NbIr3 in Pm-3m, Mg substituting for Ir, 8.33% Mg; DFT-r2SCAN; density of states within about 0.4 eV of the Fermi level: 0.447 states/eV per atom
orthorhombic Mg3Zn2 (100) in Immm, 4.4 Å thick film; DFT-PBEsol; surface energy: 0.87 J/m2
tetragonal Ag6SiSO8 in I41/amd, Hg dopant on an Ag site (Hg_Ag) (5-fold site), 1 in every 12 substituted; DFT-HSE06; computed widest gap near the Fermi level: 0.521 eV; computed gap between filled and empty levels: 0.000 eV
TiCo, (001) film, about 8 Å thick, with Ir for the outermost Co; DFT-r2SCAN; work function: 4.68 eV
tetragonal CuCd6InO8 in P-42m; DFT-PBEsol (remark: doubtful: it relaxed to a cell whose proportions differ from the given one's by over 8%); density of states within about 0.4 eV of the Fermi level: 0.349 states/eV per atom; spin polarisation near the Fermi level: -25.40 %; largest spin moment on one atom: 0.225 μB
CsRb4Br5 in I4/mmm, (110) surface, 13.9 Å film; HISS+SOC; electron affinity: 1.18 eV
tetragonal La4Cu2O in I4/mmm; DFT-HSE06; density of states within about 0.2 eV of the Fermi level: 0.699 states/eV per atom
ZrAuAl2 in P4/mmm, Hg substituting for Al, 1 in 16; DFT-r2SCAN (remark: doubtful); substitution energy: 1.00 eV
trigonal Y2H2ClI3 in P3m1, neutral missing Y atom (v_Y) (site 1 of 2), simulation box of 32 atoms; DFT (LDA) (remark: doubtful: the moment doesn't fit the electron count, so bands are partly filled on this k-mesh); net spin moment of the cell: 2.538 μB; largest spin moment on one atom: 0.281 μB
tetragonal MgZnGaAl2 in I4mm, Hg dopant on an Al site (Hg_Al), 1 in every 10 substituted; DFT-PBEsol; substitution energy: 0.21 eV
monoclinic Pd2AsTe (010) in P21/c, 6.4 Å thick film; DFT-r2SCAN; mean distance to the nearest neighbour: 2.514 Å; distance between the film's outermost nuclei: 5.534 Å; shortest distance between two atoms: 2.399 Å
CuAl2-type AgIn2, Li dopant on an In site (Li_In), 1 in every 16 substituted; DFT-PBEsol; density of states within about 0.4 eV of the Fermi level: 0.378 states/eV per atom